First-principles data

Task: estimate the r2SCAN meta-GGA result for the (001) face of vanadyl arsenate (VO(AsO4)) (Pnma) (2 O (out of VO2) termination above V (out of VO2), O, As, 4 O, As, O, VO2 and VO2).
Answer: filled surface states above valence top 0.23 eV and tensile surface stress averaged over directions 0.8 N/m

Task: estimate the r2SCAN meta-GGA result for the (101) face of CsAgF3 (I4/mcm) (half a layer of F termination above half a layer of Ag, half a layer of F and CsF).
Answer: surface energy 0.48 J/m2

Task: estimate the r2SCAN+rVV10 result for the (100) face of Sn2Se3S (P-1) (3 Se termination above S, from the bulk band edges).
Answer: ionization energy 6.38 eV

Task: estimate the r2SCAN+rVV10 with HSE06 band edges result for a selenium antisite on the gallium site in calcium selenogallate (CaGa2Se4) (I422) (in the growth environment that most promotes this defect) (remark: further charges may be stable).
Answer: formation energy with Fermi level in mid gap 1.74 eV

Q: What does PBE0 give for the complex formed by aluminum on the silicon site and an oxygen vacancy in disilicon dinitride oxide (Si2N2O) (Cmc21)?
A: The transition level above valence band (+1/-1) is 2.51 eV.

Q: What does r2SCAN meta-GGA give for the (010) face of Sr2AgAuO4 (C2/m) (half a layer of Sr termination above O)?
A: The surface energy is 1.24 J/m2.

Q: What does r2SCAN meta-GGA give for the complex formed by an arsenic antisite on the boron site and a boron vacancy in cubic boron arsenide?
A: The lowest energy found relative to the nearest pair (charge -1, 4.78 Å apart) is 1.15 eV.

Task: estimate the r2SCAN with HSE06 band edges result for interstitial H in chalcopyrite ZnSiAs2 (I-42d) (in the growth that favours it most).
Answer: formation energy with Fermi level at valence band top (charge +1) 1.15 eV and formation energy with Fermi level at valence band top (charge -1) 2.73 eV

Task: estimate the r2SCAN meta-GGA result for the (103) surface of La2Sc2Sn2O (I4/mmm) (ending in half a plane of ScO over Sn).
Answer: outer atoms move out from slab middle (Sc) -0.18 Å and outer atoms move out from slab middle (O) -0.37 Å

Task: estimate the r2SCAN meta-GGA result for the (011) face of MgZr3PdPt2Al2 (Amm2) (Pt termination above Zr, Zr, Pt and Al).
Answer: work function 4.41 eV

Q: What does r2SCAN+rVV10 with HSE06 band edges give for fluorine on the selenium site in AgAlSiSe4 (I-4)?
A: The unpaired electrons (charge +1) is 0.00, the unpaired electrons (charge 0) is 1 and the unpaired electrons (charge -1) is 0.00.

Q: What does HSE06 hybrid DFT give for the (010) surface of NbO2 (P21/c) (ending in O over O and Nb, from the bulk band edges)?
A: The electron affinity is 4.41 eV.

Task: estimate the r2SCAN meta-GGA result for the (100) face of ScRe2O6 (P21/c) (O termination above Sc).
Answer: work function 5.54 eV

Q: What does r2SCAN meta-GGA give for the (010) surface of ZnBeSe2 (Cm) (ending in ZnBeSe2 over ZnBeSe2, from the bulk band edges)?
A: The ionization energy is 5.94 eV.

Q: What does r2SCAN meta-GGA give for the (100) face of Ca2PtO4 (Pbam) (O termination above O and Ca, from the bulk band edges)?
A: The ionization energy is 4.87 eV.

Q: What does r2SCAN meta-GGA give for the (010) face of bismite (bismuth oxide) (O termination above Bi, from the bulk band edges)?
A: The ionization energy is 5.26 eV.

Q: What does r2SCAN with HSE06 band edges give for a native oxygen interstitial in NdMoO4Br (P-1) (remark: further charges may be stable; 4f levels left out)?
A: The transition level above valence band (0/-2) is 1.48 eV and the transition level below conduction band (0/-2) is 1.59 eV.

Task: estimate the HSE06 hybrid DFT result for P on N's site in 4H-AlN (P63mc) (site 2a at 0 0 0.31) (remark: further charges may be stable).
Answer: transition level above valence band (+3/+1) 0.28 eV, transition level below conduction band (+3/+1) 5.03 eV, transition level above valence band (+1/0) 0.95 eV and transition level below conduction band (+1/0) 4.36 eV

Task: estimate the r2SCAN with HSE06 band edges result for an oxygen vacancy in SrCa3O4 (Pm-3m) (Wyck. 3d, x/a = 0.5, y/b = 0, z/c = 0) (remark: further charges may be stable).
Answer: unpaired electrons (charge +2) 0.00, unpaired electrons (charge +1) 1 and unpaired electrons (charge 0) 0.00

Q: What does HSE06 hybrid DFT give for a vacancy of Hf next to a vacancy of O in HfZrO4 (Pc) (an ordered alloy) (remark: v_Hf can rearrange into a lower defect)?
A: The binding energy (positive if they attract) (v_Hf(-4) + v_O(+2) → v_Hf–v_O(-2)) is 2.99 eV and the binding energy (positive if they attract) (v_Hf(-4) + v_O(+1) → v_Hf–v_O(-3)) is 1.73 eV.

Task: estimate the r2SCAN+rVV10 result for the (011) face of AgGaTeS (I212121) (Ag termination above Te and, on the other side, S termination above Ga).
Answer: mean surface energy 0.41 J/m² and mean tensile surface stress averaged over directions 0.2 N/m

Q: What does HSE06 hybrid DFT give for the (101) face of CuGaGeTe4 (I-4) (Te termination above Ge, from the bulk band edges)?
A: The electron affinity is 4.79 eV.

Q: What does r2SCAN+rVV10 give for Ca3Rh (Cmcm)?
A: The exfoliation energy is 58.3 meV/Å², the exfoliation energy is 276 meV/atom, the layer states at Fermi level is 0.54 per eV per atom, the layer work function is 2.78 eV and the layer thickness between outermost nuclei is 4.07 Å.

Q: What does r2SCAN meta-GGA give for the (10-10) face of SrZn2F6 (P-31m) (half a layer of SrF2 termination above Zn)?
A: The outer atoms move out from slab middle (F) is -0.04 Å and the outer atoms move out from slab middle (Sr) is -0.59 Å.

Q: What does HSE06 hybrid DFT give for the complex formed by aluminum on the hafnium site and the copper interstitial in m-hafnium oxide (remark: shallow levels aren't counted)?
A: The highest stable charge is 3 e and the lowest stable charge is -2 e.

Q: What does r2SCAN+rVV10 with HSE06 band edges give for Cd on Hg's site in MgHgCd2Se4 (I-42m) (in the growth that favours it most)?
A: The formation energy with Fermi level in mid gap is -0.08 eV.

Task: estimate the r2SCAN meta-GGA result for the (-111) surface of Li4TeO5 (P-1) (ending in Li over Li and O).
Answer: outer atoms move out from slab middle (Li) -0.15 Å

Q: What does r2SCAN with HSE06 band edges give for boron on the lithium site in ferroelectric lithium niobate (in the growth environment that most promotes this defect) (remark: further charges may be stable)?
A: The formation energy with Fermi level at valence band top (charge +2) is -6.41 eV and the formation energy with Fermi level at valence band top (charge +1) is -2.27 eV.

Task: estimate the HSE06 hybrid DFT result for the (112) face of manganese chromate (MnCrO4) (Cmcm) (O termination above O, from the bulk band edges).
Answer: electron affinity 5.63 eV

Task: estimate the HSE06 hybrid DFT result for a magnesium vacancy in Mg2P2Se6 (R-3) (remark: further charges may be stable).
Answer: transition level above valence band (+1/0) 0.12 eV, transition level below conduction band (+1/0) 2.88 eV, transition level above valence band (0/-2) 0.94 eV and transition level below conduction band (0/-2) 2.06 eV

Task: estimate the r2SCAN+rVV10 result for a neutral germanium vacancy in alpha-germanium telluride (in the germanium-rich limit).
Answer: unrelaxed formation energy 0.40 eV and change of net moment 0.0 μB

Q: What does r2SCAN meta-GGA give for the (211) surface of WAl12 (Im-3) (ending in half a plane of Al over Al)?
A: The surface energy is 1.29 J/m2.